{"formula": "step in which adsorbed CH3OH and adsorbed O react to give adsorbed CH3O and adsorbed OH on Mo(321)", "xc": "r²SCAN+rVV10//rev-vdW-DF2", "remark": "not checked against measurements", "ΔrE for separately adsorbed species [eV]": -1.02}
{"formula": "Cu", "sg": "Fm-3m", "case": "Pd on Cu's site next to a vacancy of Cu, in the lowest form on its migration path", "xc": "RPBE", "remark": "a rival form or path lies close; the same calculation in PBEsol missed its lab check", "relaxation volume [Å^3]": -0.2}
{"formula": "gas-phase ion-pair formation e⁻ + Ru(allyl)I → Ru(allyl)⁺ + I⁻ + e⁻", "xc": "CCSD(T)//ωB97X-D3(BJ)", "remark": "not checked against measurements", "thermochemical threshold at 0 K [eV]": 6.66}
{"formula": "amorphous SiO2 with 4.1 OH per 100 Å² of surface", "case": "reaction O-H* + HfCp(NMe2)3 → O-Hf(C5H5)(NMe2)2* + HNMe2 (HfCp(NMe2)3 = (cyclopentadienyl)tris(dimethylamido)hafnium) at a full inhibitor layer of acetic acid (bound by AcOH + OH* → C2H3O2* + H2O; 3.4 per nm²), slab cell with a surface area of 1.45 nm²", "xc": "r²SCAN+rVV10", "remark": "an unconfirmed saddle; one patch of a glass that a learned potential made; the slab has a lower form", "Bader partial charge on the reacting O atom in the transition-state structure [e]": -1.60, "Bader partial charge on the reacting H atom in the transition-state structure [e]": 0.43, "Bader partial charge on the reacting Hf atom in the transition-state structure [e]": 2.46, "Bader partial charge on the reacting N atom in the transition-state structure [e]": -1.12}
{"formula": "bare alpha-Al2O3 (0001)", "case": "surface O atom (bonded to 3 Al, and to Si of the adsorbate; level with the adsorbate-free surface's top heavy atom) beside reacted SiH3Cl (split into SiH3 (on O) and Cl (on Al)), areal coverage of 0.73 per square nanometer", "xc": "r²SCAN on r²SCAN+rVV10 geometries", "remark": "other products may be lower", "ground-state q_Bader(O) [e]": -1.69, "final-state Bader charge of O, including the core-hole charge [e]": -0.99}
{"formula": "antipolar Pbca phase of HfO2 with Lu substituted on 18.8% of the cation sites and 4.69% of the O sites vacant for charge compensation", "case": "zero external stress, random alloy modelled by one Hf26Lu6O61 SQS", "xc": "r2SCAN", "remark": "not checked against measurements; the polar phase is strongly distorted; a more distorted form of the stress-free polar phase is lower", "relative energy with respect to the ferroelectric Pca2_1 phase [meV per formula unit]": -27.1}
{"formula": "low-density non-crystalline InGaZnO4 (mass density 5.53 g/cm³)", "case": "In atom (bonded to 6 O; 2.89 Å from the defect) at an O vacancy (charge 0; the missing O was bonded to 2 In, 1 Ga and 1 Zn; nearest metals Ga at 1.4 Å, Zn at 1.6 Å, In at 2.5 Å, In at 2.9 Å and Ga at 3.1 Å)", "xc": "LAK on r²SCAN geometries", "remark": "such values missed their lab check, which had only other elements; a learned potential made the glass", "quadrupole coupling constant C_Q of ¹¹⁵In [MHz]": 237}
{"formula": "rutile SnO2", "sg": "P4_2/mnm", "case": "vacancy on the O sublattice, direction-averaged, q = +2, n_def = 1e20 cm⁻³, carrier-phonon scattering not included", "xc": "HSE06 (partly with r²SCAN force constants) + T-matrix and Boltzmann transport", "remark": "the same calculation in r2SCAN missed its lab check on dopants that give free carriers; the defect's scattering is probably a little low; a lower structure may have been missed; this charge state may not be the stable one", "lattice thermal conductivity at 300 K with a boundary scattering length of 20 nm [W/mK]": 10.3, "lattice thermal conductivity at 300 K with a boundary scattering length of 100 nm [W/mK]": 17.8, "lattice thermal conductivity at 300 K with a boundary scattering length of 1000 nm [W/mK]": 26.8}
{"formula": "HfZrO4", "sg": "Pc", "case": "vacant O site, O position, neighbour shell 2 Hf + 2 Zr averaging 2.19 Å, spin moment 0 μB at q = 0, 1 μB at q = -1, metastable at q = 0", "xc": "HISS", "remark": "the host also self-traps holes; such values missed their lab check", "vertical emission energy for recombination of a valence band hole with the defect in charge state -1 [eV]": 4.88}
{"formula": "O-deficient orthorhombic Pca2_1 Hf0.5Zr0.5O2 with uncompensated vacancies on 3.12% of the O sites", "case": "(111)-oriented film, ε = -2% (biaxial), one Hf16Zr16O62 special quasirandom structure, monodomain, x1 along the long cell axis, x3 along P referenced to fluorite", "xc": "r²SCAN+rVV10", "remark": "not checked against measurements", "piezoelectric coefficient e33 [C/m²]": -2.40, "piezoelectric coefficient e31 [C/m²]": -1.17, "piezoelectric coefficient e32 [C/m²]": -1.72, "piezoelectric coefficient e15 [C/m²]": -0.16, "piezoelectric coefficient e24 [C/m²]": 0.70}
{"formula": "hcp Ru(11-20) surface with a single Ta adatom per surface supercell", "case": "surface cell area 80 Å²", "xc": "r2SCAN", "remark": "not checked against measurements", "fraction of reflected electrons with conserved in-plane wavevector": 0.59, "fraction of electrons undergoing interband reflection": 0.52}
{"formula": "Mo(110), with half a layer of O in threefold hollows (2×1) versus amorphous HfO2 with 6.7 OH per nm²", "case": "initial uptake of tetrakis(dimethylamido)hafnium with no inhibitor, gas-phase precursor at a pressure of 10 Pa", "xc": "transition-state theory on optB88-vdW//r²SCAN+rVV10 (no better than guessing on published processes)", "remark": "r2SCAN+rVV10 missed its lab check on sticking probabilities; first steps on ideal surfaces, not a film's selectivity; one patch of a glass that a learned potential made; this approach missed its lab check on selectivity; uptake on O-covered Mo may be too high", "log10 of the uptake rate on O-covered Mo over that on HfO2 (150 °C)": 0.0, "log10 of the uptake rate on O-covered Mo over that on HfO2 (250 °C)": 0.0, "log10 of the uptake rate on O-covered Mo over that on HfO2 (350 °C)": 0.0}
{"formula": "Si", "sg": "Fd-3m", "case": "ordered alloy with Ga substituting for 1 of 16 Si atoms, Si15Ga (F-43m), uncharged cell, stretched in the [111] direction with all other strains free to relax", "xc": "r2SCAN", "transverse strain ε⊥ orthogonal to [1-10] and the load under an applied tensile strain of 15% [%]": -2.1, "transverse strain ε⊥ orthogonal to [1-10] and the load under an applied tensile strain of 17.5% [%]": -2.1, "transverse strain ε⊥ orthogonal to [1-10] and the load under an applied tensile strain of 20% [%]": -2.3, "transverse strain ε⊥ orthogonal to [1-10] and the load under an applied tensile strain of 22.5% [%]": -2.5}
{"formula": "p(2×2)-O/Ir(111) (0.25 ML, fcc hollow)", "case": "Cl atom (in Cl2Si; bonded to Si) of reacted Si2Cl6 (split into Cl2Si (on Ir and O), Cl3OSi (with O from the slab, on Ir) and Cl (on Ir)), areal coverage of 0.98 per square nanometer", "xc": "r²SCAN on r²SCAN+rVV10 geometries", "remark": "other products may be lower", "ground-state q_Bader(Cl) [e]": -0.73, "final-state Bader charge of Cl, including the core-hole charge [e]": -0.02, "extra electrons in the adsorbate's Bader volumes with the core hole relative to the ground state (overestimate of charge transfer)": 0.78}
{"formula": "layer-ordered wurtzite AlN with La on 25% of cation sites, all in every second (0001) cation layer", "case": "fully relaxed Al36La12N48 supercell, single-domain", "xc": "PBEsol", "remark": "the same calculation in r2SCAN+rVV10 missed its lab check", "d33 [pm/V]": 5.5, "d31 [pm/V]": -2.8, "d15 [pm/V]": -21.2, "d33,f (clamped film, along c) [pm/V]": 3.45}
{"formula": "interstitial O in amorphous In-Ga-Zn oxide (In:Ga:Zn = 5:1:3)", "case": "at a site where it rests at charge 0 as a peroxide ion, with O bonded to Zn at 1.97 Å, In at 2.35 Å, and O bonded to In at 2.11 Å, In at 2.16 Å", "xc": "r2SCAN", "remark": "a learned potential made the glass; not checked against measurements, and a related check on crystals missed; one site in one model", "(0/2−) CTL above the VBM [eV]": 0.46}
{"formula": "single Mo adatom on the Ta(110) surface alloy with 25 at.% Ru in the outermost layer", "xc": "transition-state theory on RPBE with r²SCAN+rVV10's prefactor", "remark": "not checked against measurements; the added element's arrangement is assumed", "Γ_hop per path in the easiest direction at 25 °C [s⁻¹]": 3.5e-09, "Γ_hop per path in the easiest direction at 100 °C [s⁻¹]": 6.4e-05, "Γ_hop per path in the easiest direction at 250 °C [s⁻¹]": 4.7, "Γ_hop per path in the easiest direction at 400 °C [s⁻¹]": 2300}
{"formula": "a free-standing (11-20) film of 6 cation layers cut from α (corundum, R-3c) Ga2O3", "case": "indexed on a 5.0 × 5.0 × 13.4 Å cell, with 4 H2O taken up on each face per 39 Å² cell", "xc": "r²SCAN+rVV10", "remark": "not checked against measurements", "in-plane surface stress τ in the direction of the 5.33 Å cell vector (positive in tension) [N/m]": -3.03, "tension-positive surface stress at right angles to the cell's 5.33 Å side [N/m]": -1.01, "magnitude of the shear component of the surface stress along the 5.33 Å axis [N/m]": 0.23}
{"formula": "gaseous RhCl(NH2)", "case": "name: amidochlororhodium", "xc": "binary-encounter-Bethe (BEB) theory on Hartree-Fock orbitals with an ωB97M-V threshold", "remark": "not checked against measurements; Hartree-Fock's electronic state may differ from DFT's; a ground state's spin is unsure", "10 eV total electron ionisation (EI) cross-section [Å²]": 0.0669, "12 eV total electron ionisation (EI) cross-section [Å²]": 0.639, "15 eV total electron ionisation (EI) cross-section [Å²]": 2.06, "20 eV total electron ionisation (EI) cross-section [Å²]": 4.45, "30 eV total electron ionisation (EI) cross-section [Å²]": 7.71, "50 eV total electron ionisation (EI) cross-section [Å²]": 10.4}
{"formula": "aqueous-phase Si-Si bond-breaking reaction of OH⁻ with SiH2-SiH2 in cyclic SiH2(SiH2)3 (a model compound for amorphous Si)", "case": "adduct-free direct pathway, 1 M etchant, 3 added explicit waters", "xc": "ωB97M-V/SMD//B3LYP-D4", "remark": "this method missed its lab check", "contribution of the gas-phase electronic energy to Δ‡G at T = 25 °C [kJ/mol]": -60.5, "continuum solvation correction ΔΔG_solv to the free-energy barrier at 25 °C [kJ/mol]": 51.8, "zero-point correction to the Gibbs free energy barrier at 25 °C [kJ/mol]": 8.0, "thermal enthalpy component of the free energy barrier at 25 °C [kJ/mol]": -1.2, "−TΔS contribution to ΔG‡ at 25 °C [kJ/mol]": 54.6}
{"formula": "monoclinic HfO2", "sg": "P2_1/c", "case": "Ca-for-Hf substitution, each chemical potential set to the energy per atom of the pure element", "xc": "rev-vdW-DF2 with HSE06 band edges", "remark": "not checked against measurements", "defect formation enthalpy with the Fermi energy at midgap [eV]": 3.07, "most stable charge state with the Fermi level at midgap [e]": -2}
{"formula": "gaseous TaOBr", "case": "name: bromooxotantalum", "xc": "CCSD(T)//ωB97X-D3(BJ)", "remark": "not checked against measurements; a ground state's spin is unsure", "vertical ionization potential [eV]": 7.98, "adiabatic ionization potential [eV]": 7.78, "EA_v [eV]": 1.90, "EA_adiab [eV]": 2.02}
{"formula": "homogeneous gas reaction in which TaCl5 and Al(C2H5)3 swap ligands to yield Ta(C2H5)Cl4 and Al(C2H5)2Cl", "xc": "ωB97M-V//ωB97X-D3(BJ)", "transmission coefficient κ (Eckart tunneling, highest TS, 100 °C)": 1, "transmission coefficient κ (Eckart tunneling, highest TS, 200 °C)": 1, "transmission coefficient κ (Eckart tunneling, highest TS, 300 °C)": 1, "transmission coefficient κ (Eckart tunneling, highest TS, 400 °C)": 1}
{"formula": "β-Si3N4", "case": "Al at an interstitial site, each chemical potential set to the energy per atom of the pure element", "xc": "HSE06", "remark": "a lower state may be missing; an unsure finite-size correction; not checked against measurements", "formation energy at the VBM for charge state -5 [eV]": 29.44}
{"formula": "(2×1)-O/W(110) with 1/2 ML of O at 3-fold sites", "case": "inhibitor layer of (dimethylamino)trimethylsilane (bound by SiMe3(NMe2) → SiC3H9* + C2H6N*), 1.70 nm² supercell, coverage of 0.6 molecules/nm²", "xc": "r²SCAN+rVV10", "remark": "sensitive to the site", "mean d(Si-O) of the bonds to the surface [Å]": 1.73, "average Bader charge on each molecule's largest adsorbed fragment [e]": 0.85, "inhibitor-induced change in the dipole moment of the cell, relative to the uninhibited surface, positive if its positive end points away from the surface [e Å]": 0.87}
{"formula": "polar orthorhombic (Pca21) ZrO2 with C on 3.12% of the cation sites", "case": "stress-free, one quasi-random Zr31CO64 cell", "xc": "r²SCAN+rVV10", "unit-cell volume per cation site [Å^3]": 33.94, "mean polar displacement of the anions from their fluorite sites [Å]": 0.273}
{"formula": "bare Pt(111)", "case": "tetrakis(dimethylamido)hafnium adsorbed on a full inhibitor layer of acetylacetone (enol) (bound by Hacac → C5H7O2* + ½ H2; 2.4 per nm²), 1.67 nm² cell", "xc": "transition-state theory on optB88-vdW//r²SCAN+rVV10", "remark": "not checked against measurements; with estimated vibrations", "common logarithm of k_des in s⁻¹ for the molecularly adsorbed species leaving intact at 150 °C": 10.5, "common logarithm of k_des in s⁻¹ for the molecularly adsorbed species leaving intact at 250 °C": 12.9}
{"formula": "amorphous TiO2 with 4.1 OH per 100 Å² of surface", "case": "reaction Ru(dmbd)(CO)3 → Ru(dmbd)(CO)2* + CO (Ru(dmbd)(CO)3 = tricarbonyl(2,3-dimethylbutadiene)ruthenium), slab cell with a surface area of 1.46 nm²", "xc": "HSE06-D3(BJ)//r²SCAN+rVV10", "remark": "not checked against measurements; one patch of a glass that a learned potential made", "reaction energy to the adsorbed products, relative to the separated reactants [eV]": 0.15, "E(separated products) − E(separated reactants) [eV]": 0.45, "E_des of the gaseous product [eV]": 0.30}
{"formula": "polar orthorhombic (Pca21) ZrO2 with Sc on 6.25% of the cation sites and compensating vacancies on 1.56% of the O sites", "case": "epitaxially strained to the (111) plane of the polar phase at -3% biaxial strain, in its own lowest-energy orientation, single Zr30Sc2O63 SQS", "xc": "r²SCAN+rVV10", "effective CN of Sc": 6.3, "average bond length of Sc [Å]": 2.116, "effective CN of Zr": 6.7, "average bond length of Zr [Å]": 2.121, "effective CN of O": 3.4, "average bond length of O [Å]": 2.120}
{"formula": "tetragonal (P42/nmc) Hf0.5Zr0.5O2 with Cd on 6.25% of the cation sites and compensating vacancies on 3.12% of the O sites", "case": "stress-free, one quasi-random Hf15Zr15Cd2O62 cell", "xc": "LDA", "remark": "not checked against measurements; the tetragonal cell is distorted, and is tetragonal only on average", "computed electronic band gap (counting any defect levels) [eV]": 3.59}
{"formula": "amorphous In-Zn oxide (In:Zn = 1:3)", "case": "In atom (bonded to 5 O; 2.62 Å from the defect) at interstitial H (charge +1; as a hydroxyl; nearest metals Zn at 2.4 Å, Zn at 2.5 Å, Zn at 2.5 Å, Zn at 2.5 Å and In at 2.6 Å)", "xc": "r2SCAN", "remark": "such values missed their lab check, which had only other elements; a learned potential made the glass", "quadrupole coupling constant C_Q of ¹¹⁵In [MHz]": 227, "quadrupolar asymmetry": 0.51}
{"formula": "MoBr* + * → Mo* + Br* on Si-terminated tetragonal MoSi2(112), with * a surface site", "xc": "optB88-vdW//rev-vdW-DF2", "remark": "this method puts whole depositions too far uphill", "ΔrE for separately adsorbed species [eV]": 0.69}